First-principles data

Q: What does evGW@r2SCAN give for lithium zirconium tin oxide (Li8ZrSnO8) [Amm2, #38]?
A: The computed Eg (direct) is 6.645 eV.